Task: estimate the transition-state theory on r2SCAN+rVV10 result for the reaction Mo(NtBu)2(NMe2)2 → Mo(NtBu)2(NMe2)* + NMe2* (Mo(NtBu)2(NMe2)2 = bis(tert-butylimido)bis(dimethylamido)molybdenum) at a full inhibitor layer of acetylacetone (enol) (bound by Hacac → C5H7O2* + ½ H2; 3.3 per nm²) on bare Mo(110) (1.54 nm² cell, gas at 10 Pa) (remark: not checked against measurements; from a constrained structure, not a true saddle; the final products' energy is unknown; with estimated vibrations).
Answer: log10 of the site-normalised net rate (s⁻¹) at 150 °C, parallel reactions not considered -61.4, log10 of the site-normalised net rate (s⁻¹) at 250 °C, parallel reactions not considered -51.1 and log10 of the site-normalised net rate (s⁻¹) at 350 °C, parallel reactions not considered -44.1

Q: What does transition-state theory on optB88-vdW//r2SCAN+rVV10 give for the reaction O-H* + MoF6 → O-MoF5* + HF on TiN(111) terminated by a full O overlayer where the next N plane would sit, with one H per three O (0.93 nm² supercell, gas pressure 10 Pa) (remark: r2SCAN+rVV10 missed its lab check on sticking probabilities; includes a rearrangement of the surface)?
A: The log10 of the site-normalised net rate (s⁻¹) at 150 °C, parallel reactions not considered is -1.7, the log10 of the site-normalised net rate (s⁻¹) at 250 °C, parallel reactions not considered is 0.8, the log10 of the site-normalised net rate (s⁻¹) at 350 °C, parallel reactions not considered is 2.5 and the log10 of the site-normalised net rate (s⁻¹) at 450 °C, parallel reactions not considered is 3.4.

Q: What does transition-state theory on rev-vdW-DF2//r2SCAN+rVV10 give for the reaction [C6H6N]* + Ru(EtCp)2 → EtCp* + [C6H6N]Ru(EtCp) (Ru(EtCp)2 = bis(ethylcyclopentadienyl)ruthenium) at a full inhibitor layer of aniline (bound by aniline + OH* → C6H6N* + H2O; 4.2 per nm²) on Cu₂O(100) with a bridging OH density of 5.6 nm⁻², as a model of the native oxide on Cu (1.43 nm² supercell, gas pressure 10 Pa) (remark: not checked against measurements; a surface atom is drawn up, over an unknown barrier; from a constrained structure, not a true saddle; the final products' energy is unknown; with estimated vibrations)?
A: The log10 of the site-normalised net rate (s⁻¹) at 150 °C, parallel reactions not considered is -56.6, the log10 of the site-normalised net rate (s⁻¹) at 250 °C, parallel reactions not considered is -45.9 and the log10 of the site-normalised net rate (s⁻¹) at 350 °C, parallel reactions not considered is -38.5.

Task: estimate the transition-state theory on optB88-vdW//r2SCAN+rVV10 result for the reaction O-H* + HfCp2Me2 → O-Hf(C5H5)2Me* + CH4 (HfCp2Me2 = bis(cyclopentadienyl)dimethylhafnium) on amorphous Ta₂O₅ with 4.7 OH/nm² (1.27 nm² supercell, gas pressure 10 Pa) (remark: r2SCAN+rVV10 missed its lab check on sticking probabilities; one patch of a glass that a learned potential made; the saddle covers only part of the step; the slab has a lower form).
Answer: log10 of the site-normalised net rate (s⁻¹) at 150 °C, parallel reactions not considered 4.1, log10 of the site-normalised net rate (s⁻¹) at 250 °C, parallel reactions not considered 4.1, log10 of the site-normalised net rate (s⁻¹) at 350 °C, parallel reactions not considered 4.1 and log10 of the site-normalised net rate (s⁻¹) at 450 °C, parallel reactions not considered 4.0

Task: estimate the transition-state theory on optB88-vdW//r2SCAN+rVV10 result for the reaction Mo(C6H6)2 → C12H11Mo* + H* (by C-H scission) at a full inhibitor layer of (dimethylamino)trimethylsilane (bound by SiMe3(NMe2) → SiC5H14N* + ½ H2; 2.0 per nm²) on bare W(110) (1.48 nm² cell, gas at 10 Pa) (remark: not checked against measurements; a structure isn't fully relaxed; no path to this product was searched; the inhibitors move aside, over an unknown barrier; with estimated vibrations).
Answer: log10 of the site-normalised net rate (s⁻¹) at 150 °C, parallel reactions not considered -12.1, log10 of the site-normalised net rate (s⁻¹) at 250 °C, parallel reactions not considered -9.9 and log10 of the site-normalised net rate (s⁻¹) at 350 °C, parallel reactions not considered -8.4

Task: estimate the transition-state theory on rev-vdW-DF2//r2SCAN+rVV10 result for the reaction Ru(tmm)(CO)3 → Ru(tmm)(CO)2* + CO (Ru(tmm)(CO)3 = tricarbonyl(trimethylenemethane)ruthenium) on (101) face of α-cristobalite (SiO₂) bearing 4.9 silicon–hydrogen bonds per square nanometer (1.63 nm² supercell, gas pressure 10 Pa) (remark: this method missed its lab check on sticking probabilities; a higher saddle may lie on the way).
Answer: log10 of the site-normalised net rate (s⁻¹) at 150 °C, parallel reactions not considered -18.4, log10 of the site-normalised net rate (s⁻¹) at 250 °C, parallel reactions not considered -14.7, log10 of the site-normalised net rate (s⁻¹) at 350 °C, parallel reactions not considered -12.2 and log10 of the site-normalised net rate (s⁻¹) at 450 °C, parallel reactions not considered -10.4

Q: What does transition-state theory on optB88-vdW//r2SCAN+rVV10 give for the reaction Mo(cht)(CO)3 → C10H7MoO3* + H* (by C-H scission; Mo(cht)(CO)3 = tricarbonyl(cycloheptatriene)molybdenum) on bare Ru(0001) (1.01 nm² cell, gas at 10 Pa) (remark: r2SCAN+rVV10 missed its lab check on sticking probabilities; assumes that the H is carried off; other bonds change too; the adsorbed molecule has a nearly broken bond)?
A: The log10 of the site-normalised net rate (s⁻¹) at 150 °C, parallel reactions not considered is 3.1, the log10 of the site-normalised net rate (s⁻¹) at 250 °C, parallel reactions not considered is 4.1, the log10 of the site-normalised net rate (s⁻¹) at 350 °C, parallel reactions not considered is 4.1 and the log10 of the site-normalised net rate (s⁻¹) at 450 °C, parallel reactions not considered is 4.1.

Q: What does transition-state theory on r2SCAN+rVV10 give for the reaction HfCp(NMe2)3 → Hf(C5H5)(NMe2)2* + NMe2* (HfCp(NMe2)3 = (cyclopentadienyl)tris(dimethylamido)hafnium) at a full inhibitor layer of trichloro(propyl)silane (bound by Si(nPr)Cl3 → SiC3H7Cl2* + Cl*; 2.0 per nm²) on clean Cu(111) (1.48 nm² supercell, gas pressure 10 Pa) (remark: not checked against measurements; a product has no bond to the surface, and might desorb; an unconfirmed saddle; other bonds change too; the inhibitors move aside, over an unknown barrier; the product can fall back, so it assumes a further step that takes 1 s; with estimated vibrations)?
A: The log10 of the site-normalised net rate (s⁻¹) at 150 °C, parallel reactions not considered is -16.2, the log10 of the site-normalised net rate (s⁻¹) at 250 °C, parallel reactions not considered is -14.8 and the log10 of the site-normalised net rate (s⁻¹) at 350 °C, parallel reactions not considered is -15.1.